Simulation summary

Ge3Rh4SnSr2 (P-4m2) / DFT-r2SCAN / number of electrons in occupied 4d states per Rh atom: 8.5 / occupied Rh 4d band centre relative to E_F: -2.68 eV / number of electrons in occupied 5s states per Sn atom: 1.4 / occupied Sn 5s band centre relative to E_F: -7.91 eV / number of electrons in occupied 5p states per Sn atom: 2.7 / occupied Sn 5p band centre relative to E_F: -3.41 eV
C2H3N5O2 (P2_1/c) / r2SCAN+rVV10 / number of electrons in occupied 2p states per C atom: 2.6 / mean energy of the filled carbon 2p states measured from the valence band edge: -4.03 eV / number of electrons in occupied 1s states per H atom: 0.7 / mean energy of the filled hydrogen 1s states measured from the valence band edge: -4.18 eV / number of electrons in occupied 2p states per O atom: 4.4 / mean energy of the filled oxygen 2p states measured from the valence band edge: -2.32 eV
FeMgO4Rh (P4_122) / r2SCAN+U / number of electrons in occupied 3d states per Fe atom: 5.6 / mean energy of the filled iron 3d states measured from the valence band edge: -6.73 eV / number of electrons in occupied 4d states per Rh atom: 7.3 / mean energy of the filled rhodium 4d states measured from the valence band edge: -2.28 eV / number of electrons in occupied 2p states per O atom: 5.2 / mean energy of the filled oxygen 2p states measured from the valence band edge: -4.22 eV
Ba2CrO6Zr (I4/mmm) / r2SCAN+U / number of electrons in occupied 5p states per Ba atom: 5.9 / mean energy of the filled barium 5p states measured from the valence band edge: -10.53 eV / number of electrons in occupied 3d states per Cr atom: 3.9 / mean energy of the filled chromium 3d states measured from the valence band edge: -2.95 eV / number of electrons in occupied 4d states per Zr atom: 1.9 / mean energy of the filled zirconium 4d states measured from the valence band edge: -3.21 eV
Ba3Ir4Sn4 (I-43m) / DFT-r2SCAN / number of electrons in occupied 5p states per Sn atom: 3.1 / occupied Sn 5p band centre relative to E_F: -2.69 eV
Ag3Ni2F7 (I4/mmm) / r2SCAN+U / number of electrons in occupied 4d states per Ag atom: 10 / mean energy of the filled silver 4d states measured from the valence band edge: -0.75 eV / number of electrons in occupied 3d states per Ni atom: 8.1 / mean energy of the filled nickel 3d states measured from the valence band edge: -2.15 eV / number of electrons in occupied 2p states per F atom: 5.7 / mean energy of the filled fluorine 2p states measured from the valence band edge: -3.67 eV
Fe5Ni4 (I4/mmm) / DFT-r2SCAN / number of electrons in occupied 3d states per Fe atom: 6.7 / occupied Fe 3d band centre relative to E_F: -3.04 eV / number of electrons in occupied 3d states per Ni atom: 8.8 / occupied Ni 3d band centre relative to E_F: -2.32 eV
Cl6Cs2TlY (P2_1/c) / r2SCAN+rVV10 / number of electrons in occupied 3p states per Cl atom: 5.6 / mean energy of the filled chlorine 3p states measured from the valence band edge: -1.68 eV
LaAuAs (P3m1) / DFT-r2SCAN / number of electrons in occupied 4s states per As atom: 1.6 / occupied As 4s band centre relative to E_F: -11.73 eV / number of electrons in occupied 4p states per As atom: 3.8 / occupied As 4p band centre relative to E_F: -3.68 eV
C2H8B2F6LiNO (Cmcm) / r2SCAN+rVV10 / number of electrons in occupied 2p states per N atom: 3.9 / mean energy of the filled nitrogen 2p states measured from the valence band edge: -3.89 eV / number of electrons in occupied 1s states per H atom: 0.7 / mean energy of the filled hydrogen 1s states measured from the valence band edge: -4.15 eV / number of electrons in occupied 2p states per F atom: 5.6 / mean energy of the filled fluorine 2p states measured from the valence band edge: -2.95 eV
Co2Sc3B2N3 (I4/mmm) / DFT-r2SCAN / number of electrons in occupied 3d states per Co atom: 7.9 / occupied Co 3d band centre relative to E_F: -2.18 eV / number of electrons in occupied 3d states per Sc atom: 1.5 / occupied Sc 3d band centre relative to E_F: -3.78 eV / number of electrons in occupied 2p states per B atom: 2.4 / occupied B 2p band centre relative to E_F: -4.67 eV
B2CaNRh2 (I4/mmm) / DFT-r2SCAN / number of electrons in occupied 4d states per Rh atom: 8.3 / occupied Rh 4d band centre relative to E_F: -2.55 eV / number of electrons in occupied 2p states per B atom: 2.2 / occupied B 2p band centre relative to E_F: -4.71 eV / number of electrons in occupied 2p states per N atom: 4.3 / occupied N 2p band centre relative to E_F: -5.44 eV